Simulation summary

r2SCAN gives a Ga atom (bonded to 4 O; 3.93 Å from the defect) at interstitial H (charge -1; as H on metal; nearest metals Zn at 1.7 Å, Zn at 1.7 Å, Ga at 3.3 Å, Zn at 3.5 Å and In at 3.7 Å) in amorphous InGaZnO4 of low density (5.53 g/cm³) (remark: such values missed their lab check; a learned potential made the glass; usually not the lowest form at this charge) a quadrupole coupling C_Q of ⁷¹Ga of 19.4 MHz and a field-gradient asymmetry η of 0.69.